Computed values

We ran DFT-r2SCAN on Au1 Mo1 Ti2 in P4/mmm and found that its E<sub>f</sub> is -0.4 eV/atom.
When Co2 Mo1 Ti3 in Fmm2 is calculated with PET-OMat-S (machine-learned potential), the E<sub>f</sub> is -0.2 eV/atom.
We ran DFT-PBEsol on CaNiCuSi2 in I-4m2 and found that its E<sub>f</sub> is -0.6 eV/atom.
We ran DFT-HSE06 on Ca1 La1 in P-6m2 (remark: doubtful: it includes the strain energy of another functional's geometry) and found that its E<sub>f</sub> is 0.1 eV/atom.